Computed values

Crystal & Symmetry & System & Method & Remark & Effective mass of electrons [m0] \\
\hline
MgCdSn2O4 & Pmm2, #25 & - & TASK & doubtful & 0.45 \\
ScN & P42/mnm, #136 & in the unit cell of GaN & mTASK & - & 0.49 \\
C5H5Cl3Hf & P21/m & at 1.5 GPa & HSE06+D3 & - & 2.18 \\
SrCaHf2O6 & P4/mmm & on the lattice of SrPbHf2O6 & rev-vdW-DF2 & - & 0.50 \\
Ac2SeH4 & R-3m, #166 & - & TM & - & 0.51 \\
Sr2HfSe4 & P21/m, #11 & - & HSE06 hybrid DFT & - & 0.58 \\
TlGaF6 & R-3, #148 & - & DFT-LDA & - & 0.53 \\
SiS2-type BeBr2 & - & - & DFT-LDA & - & 0.29 \\
cristobalite-type GeO2 & P41212, #92 & uniaxial strain ∥ [110]: -1.6% & DFT-LDA & - & 0.43 \\
C2H6Hg2O6S2 & C2/c, #15 & pressurized to 1.5 GPa & r2SCAN+D3(BJ) & - & 0.65 \\
chalcopyrite CuAlSe2 & - & -1.5% equibiaxial strain in (100) & GLLB-SC & - & 0.16 \\
ScTaN2O & P4mm & - & r2SCAN meta-GGA & doubtful & 0.35 \\
C5N4 & R3c, #161 & - & HSE06+D3 & doubtful & 2.74 \\
Ca6W2N6O & R-3, #148 & - & DFT (PBEsol) & - & 1.56 \\
C4H5F2NO2 & P21/c, #14 & pressurized to 4.5 GPa & rVV10 & - & 2.86 \\
PbGeBr4 & C2/m, #12 & - & r2SCAN+rVV10 & - & 0.39 \\
LiH3O2 & C2/m, #12 & +1.5% equibiaxial strain in (001) & rev-vdW-DF2 & - & 0.56 \\
C3H3BrN2O3 & P21/m, #11 & +0.5% equibiaxial strain in (001) & DFT-LDA & doubtful & 5.23 \\
BaTiS4 & C2/c, #15 & - & r2SCAN meta-GGA & doubtful & 2.58 \\
Na2PbSiSe4 & I-42m & - & rVV10 & - & 0.46 \\
SnSiGeO6 & P1, #1 & +0.8% equibiaxial strain in (010) & r2SCAN meta-GGA & - & 0.48 \\
Be3HgZn3Se7 & R3m & on the lattice of Be3HgZn3S7 & DFT (PBEsol) & - & 0.39 \\
CH4N2Se & P-421m, #113 & under biaxial strain of +3% in the (001) plane, other dimensions fixed & rVV10 & doubtful & 1.76 \\
C10H8BrNO2S & P-1, #2 & - & r2SCAN meta-GGA & - & 1.82 \\
InGa5Al2P2As6 & Fmm2, #42 & -4.5% equibiaxial strain in (001) & DFT (PBEsol) & doubtful & 0.15 \\
Mg2GeTe4 & I-42m, #121 & - & revTPSS & - & 0.56 \\
N2O & Pnma & - & rev-vdW-DF2 & - & 1.88 \\
skippenite (Bi2Se2Te) & R-3m, #166 & +1.5% equibiaxial strain in (11-20) & r2SCAN+D3(BJ) & - & 0.16 \\
HfSn2GeO8 & Cmmm, #65 & - & r2SCAN meta-GGA & - & 0.30 \\
Ba3RhC3N3 & P63/m, #176 & uniaxial strain ∥ [11-20]: +0.8% & DFT (PBEsol) & - & 0.74 \\
ZnGaAlS4 & I-4, #82 & - & PBEsol+D3(BJ) & - & 0.25 \\
Cd2Zn2Se3Te & C2, #5 & +1% equibiaxial strain in (001) & mBEEF & - & 0.11 \\